Simulation summary

Compound	Space group	System	Functional	Volume per atom [Å3/atom]
MgSb2F8	C2/m	-	rVV10	14.4
CsLiHgSe2	I-4m2	-	LAK	30.1
silver tetraiodocadmate	No. 121	(100) in-plane biaxial strain of +1.2%	GGA-PBEsol	36.4
Ba2SeH2	P-3m1	-	MACE-MPA-0 (machine-learned potential)	27.7